Formula & Space group & System & Method & Remark & Result & measured \\
\hline
C₃₁H₁₉N₃ & Cc, no. 9 & (001) in-plane biaxial strain of -1% & rVV10 & - & average electron effective mass 6.67 mₑ & - \\
Hg2MgSSe2 & P-3m1 & - & LDA & - & volume 21 Å^3/atom & - \\
Ti₂Ta₂Nb₂C₃ & C2/m, no. 12 & (001) plane strained biaxially by +1.5%, remaining dimensions unchanged & r2SCAN & - & electronic DOS in a window of about ±0.2 eV centered on the Fermi energy 0.487 states/eV per atom; energy difference ΔE with respect to the unstrained lattice 9.724 meV per atom; average in-plane stress (tensile positive) 7.442 GPa & - \\
Cs₂NiBr₅ & P4/mmm, no. 123 & - & rMS-RPBEl & - & net magnetization 0.0 μ_B/atom & - \\
MoNi3 & Pmmm & - & PBEsol & - & aggregate compressional wave velocity V_P 6.248 km s⁻¹; S-wave velocity of the polycrystalline material 3.190 km s⁻¹; Debye temperature from elastic wave velocities 470.7 K & - \\
SrMg₂Zn₆ & Immm, no. 71 & - & MACE-MPA-0 (machine-learned potential) & - & frequency of the lowest Γ-point optical mode (negative values denote imaginary frequencies) -32.16 cm^-1 & - \\
ordered Ti₁.₅Hf₁.₅C₂ & P3m1, no. 156 & - & r2SCAN & - & computed band gap E_g 0.0 eV & - \\
L12 FePt₃ & - & uniaxially strained by +1.6% along [111] & WC & not the ground state & electronic DOS in a window of about ±0.2 eV centered on the Fermi energy 1.154 states/eV per atom; mean carrier speed at the Fermi energy 3.026 10⁵ m/s; spin polarization near E_F -40.10 %; largest local magnetic moment (spin contribution) 3.188 Bohr magnetons & unstrained FePt3 (Cu3Au type, Pm-3m): ordered moment 3.3 μB (for Fe, atomically ordered, neutron diffraction) \\
ordered NbCoGe₀.₅Si₀.₅ & Pmc2₁, no. 26 & - & vdW-DF-C09 & - & computed band gap E_g 0.0 eV & - \\
La4AgS7 & C2/m & +2.4% biaxial strain in the (010) plane & r2SCAN & doubtful: a missing or small moment may come from starting with too little spin, or none & electronic DOS in a window of about ±0.4 eV centered on the Fermi energy 0.060 states/eV per atom & - \\
Th3P4-type U₃Sb₄ & - & (111) in-plane biaxial strain of +2.4% & PBEsol+SOC & - & largest local magnetic moment (spin contribution) 1.671 Bohr magnetons; largest magnitude of the atomic orbital moment μ_L 2.684 Bohr magnetons & unstrained U3Sb4 (Th3P4 type, I-43d): ordered moment 1.72 μB (for U, U1-4 sites, net moment along [001]) \\
C₂₄H₁₆S₂ & P2₁/c, no. 14 & at 2 GPa & r2SCAN+D3(BJ)-ATM & - & computed minimum direct band gap 1.849 eV & - \\
Mo₃S₄Se₂ & Cm, no. 8 & - & PET-MAD-S 1.6+D3(BJ) (machine-learned potential) & - & bulk elastic modulus 46 GPa & - \\
UCuSn & P63/mmc & +3% biaxial strain in the (0001) plane & PBEsol & - & length of lattice vector a 4.989 Å; lattice parameter c 5.493 Å; mass density 11.79 g/cm3; average nearest-neighbor distance 2.747 Å; shortest center-to-vertex distance in the Cu coordination polyhedron 2.747 Å; longest Cu bond length in the first coordination shell 3.191 Å & - \\
Zr₂Mo₂C₃N & R-3m, no. 166 & - & r2SCAN & - & computed band gap E_g 0.0 eV & - \\
stannite-type CZGS & - & [001] axis strained by +3%, remaining dimensions unchanged & r2SCAN & - & computed band gap E_g 0.7 eV & unstrained Cu2ZnGeS4 (stannite, I-42m): band gap 2.25 eV (300 K, direct) \\
C5H5NO3 & P-1 & - & optPBE-vdW & doubtful & average electron effective mass 3.38 mₑ & - \\
C₆F₄S₄ & P2₁/c, no. 14 & - & r2SCAN+D3(BJ) & - & mass density 2.128 g/cm3; average nearest-neighbor distance 1.451 Å; length of lattice vector a 8.138 Å; unit-cell parameter b 3.840 Å; lattice parameter c 14.01 Å; conventional unit cell angle β 99.93 deg & - \\
ordered Hf₀.₅Zr₀.₅O₂ & Cmmm, no. 65 & - & HSE06+BSE & - & binding energy of the lowest Q = 0 exciton 0.560 eV; n(589 nm) with excitonic effects 2.132 & - \\
Sr₂TeSe₂ & I4/mmm, no. 139 & - & vdW-DF-cx & - & average electron effective mass 0.28 mₑ & - \\
RuBC & P2₁/m, no. 11 & - & BLYP & - & electronic DOS in a window of about ±0.4 eV centered on the Fermi energy 0.425 states/eV per atom & - \\
MnFePt2Ni4 & Pmm2 & - & PET-OMat-S (machine-learned potential) & - & frequency of the lowest Γ-point optical mode (negative values denote imaginary frequencies) 98.61 cm^-1 & - \\
Mo₄CrMn₃ & P4/mmm, no. 123 & - & LDA & - & electronic DOS in a window of about ±0.2 eV centered on the Fermi energy 1.385 states/eV per atom; spin polarization near E_F 47.38 %; largest local magnetic moment (spin contribution) 1.284 Bohr magnetons & - \\
TiSiC₂ & P6₃mc, no. 186 & [11-20] axis strained by +1.5%, remaining dimensions unchanged & PBEsol & - & orientationally averaged effective hole mass (harmonic average) 1.528 mₑ & - \\
YGaH₆ & Fm-3m, no. 225 & - & revPBE0 & - & computed minimum direct band gap 4.894 eV & - \\
Be₂Zn₅S₇ & R3m, no. 160 & (0001) in-plane biaxial strain of +1% & GW (G₀W₀@r2SCAN) & - & computed minimum direct band gap 3.963 eV & - \\
TaCo₇ & Fm-3m, no. 225 & - & OFR2 & - & volume 11 Å^3/atom & - \\
Ni₃Ag₂In & C2, no. 5 & at 20 GPa & LDA & - & volume 12 Å^3/atom & - \\
Ti₂N₂S & Cmc2₁, no. 36 & [001] axis strained by +2%, remaining dimensions unchanged & HISS & - & computed minimum direct band gap 2.549 eV & - \\
Ni₃Pd₃AgBi & Amm2, no. 38 & spin-polarized, FM & HSE06 & - & computed band gap E_g 0.0 eV & - \\
ordered Mg₀.₂Hg₀.₈S & P3m1, no. 156 & uniaxially strained by -2% along [1-100] & r2SCAN & - & energy difference ΔE with respect to the unstrained lattice 1.418 meV per atom; stress along the uniaxial loading direction (positive for tension) -0.849 GPa & - \\
C₆H₂F₄O₂ & P2₁/c, no. 14 & - & r2SCAN+rVV10 & - & volume 10 Å^3/atom & - \\